Simulation summary

Task: estimate the HSE06 result for vanadium (V, which isn't a vacancy) on Zr's site in monoclinic ZrO2 [P21/c] (net spin 2 μB at charge -1 and 3 μB at charge -2) (remark: such barriers missed their lab check, and real ones can be far lower).
Answer: classical capture barrier from the configuration-coordinate curves (electron capture at charge -1) 0.02 eV and Marcus capture barrier (electron capture at charge -1) 0.02 eV

Task: estimate the DD-r2SCAN result for an oxygen divacancy (VO–VO) in monoclinic hafnium oxide (on the O site with 3 Hf neighbours at a mean 2.08 Å and the O site with 3 Hf neighbours at a mean 2.08 Å, net spin 1 μB at charge +3 and 0 μB at charge +2) (remark: the pair isn't bound at some charges; from an extrapolated curve; such barriers missed their lab check, and real ones can be far lower).
Answer: classical capture barrier from the configuration-coordinate curves (electron capture at charge +3) 0.84 eV

Task: estimate the DD-r2SCAN result for Li on Ga's site next to interstitial Be in wurtzite GaN [P63mc] (net spin 1 μB at charge +1 and 0 μB at charge 0) (remark: it has rearranged away from the named sites; the same atoms are lower as another defect; such barriers missed their lab check, and real ones can be far lower).
Answer: classical capture barrier from the configuration-coordinate curves (electron capture at charge +1) 2.10 eV

Q: What does DD-r2SCAN give for interstitial Ru (Ru$_{\mathrm{i}}$) in 4H-silicon carbide (net spin 1 μB at charge +1 and 0 μB at charge 0, in a metastable form at charge +1) (remark: one charge is never the lowest (negative U); such barriers missed their lab check, and real ones can be far lower)?
A: The classical capture barrier from the configuration-coordinate curves (electron capture at charge +1) is 0.92 eV, the Marcus capture barrier (electron capture at charge +1) is 1.03 eV and the Marcus capture barrier (hole capture at charge 0) is 0.80 eV.

Task: estimate the r2SCAN result for Ge on Al's site next to a vacancy of O in α-Al2O3 [R-3c] (net spin 0 μB at charge +3 and 1 μB at charge +2, in a metastable form at charge +3) (remark: one charge is never the lowest (negative U); the pair isn't bound at some charges; such barriers missed their lab check, and real ones can be far lower).
Answer: classical capture barrier from the configuration-coordinate curves (hole capture at charge +2) 0.01 eV and Marcus capture barrier (hole capture at charge +2) 0.01 eV

Q: What does HISS give for a Ge substitutional neighboring interstitial N (Ge$_{\mathrm{Si}}$–N$_{\mathrm{i}}$) in Si (silicon) (net spin 1 μB at charge 0 and 0 μB at charge -1, in a metastable form at charge -1) (remark: such barriers missed their lab check, and real ones can be far lower)?
A: The classical capture barrier from the configuration-coordinate curves (electron capture at charge 0) is 0.03 eV, the Marcus capture barrier (electron capture at charge 0) is 0.03 eV and the Marcus capture barrier (hole capture at charge -1) is 1.33 eV.

Q: What does r2SCAN give for Co replacing Ti (CoTi) in rutile titanium dioxide [#136] (net spin 1 μB at charge 0 and 2 μB at charge -1, in a metastable form at charge -1) (remark: the same atoms are lower as another defect; a lower electronic state was found; depends on the cell's size; the host also self-traps holes; such barriers missed their lab check, and real ones can be far lower)?
A: The classical capture barrier from the configuration-coordinate curves (hole capture at charge -1) is 0.01 eV and the Marcus capture barrier (hole capture at charge -1) is 0.01 eV.

Task: estimate the HSE06 result for Ta replacing Hf neighboring interstitial H (Ta$_{\mathrm{Hf}}$–H$_{\mathrm{i}}$) in HfZrO$_{4}$ (HZO) [#7] (net spin 0 μB at charge +2 and 1 μB at charge +1) (remark: one charge is never the lowest (negative U); the pair isn't bound at some charges; from an extrapolated curve; such barriers missed their lab check, and real ones can be far lower).
Answer: classical capture barrier from the configuration-coordinate curves (electron capture at charge +2) 0.03 eV